Computed values

Compound & Symmetry & System & Functional & Frequency below which heat is carried in 100 nm grains (50%) [cm-1] & Frequency below which heat is carried in 100 nm grains (90%) [cm-1] \\
\hline
ZnGaSnSb3 & #44 & temperature: 600 K & r²SCAN+rVV10 & 47 & 96 \\
MgZrPt2Bi2 & I-42d & at 300 K & r2SCAN & 46 & 86 \\
SrBOF3 & #14 & temperature: 300 K & r2SCAN & 105 & 537 \\
FeAs2 & Pnnm & at 300 K & r2SCAN & 162 & 242 \\